Calculations on Al2Ba3Sn6SrZn8 (Fmm2, #42) with hybrid DFT (HSE06) yield an excess enthalpy over a mechanical mixture of P-4m2 Ba2Zn4AlSn3 and P-4m2 Sr2Zn4AlSn3 of 1.898 meV/atom.